First-principles data

Formula	Symmetry	System	Functional	Result
CuNbTe2(001) slab	P2_1/m	13.8 Å thick film	r2SCAN	mean distance to the nearest neighbour 2.585 Å; distance between the film's outermost nuclei 12.01 Å; shortest distance between two atoms 2.498 Å
Al3CuNb2(10-10) slab	P6_3/mmc	13.3 Å thick film	r2SCAN	mean distance to the nearest neighbour 2.604 Å; distance between the film's outermost nuclei 12.23 Å; shortest distance between two atoms 2.428 Å
W4TaS8Se2	Cm	sheet, thickness 1 layer	r2SCAN+D3(BJ)	mean distance to the nearest neighbour 2.424 Å; height between the outermost atoms 3.349 Å; lattice constant a 3.235 Å; lattice constant b 28.03 Å
AlRu4Ti3	-	(100) film, ~9 Å thick ({110} of the parent cubic lattice), outermost Al replaced by Ir	PBEsol	mean distance to the nearest neighbour 2.545 Å; height between the outermost atoms 6.559 Å; distance from a replaced site to the nearest atom of the rest of the film 2.595 Å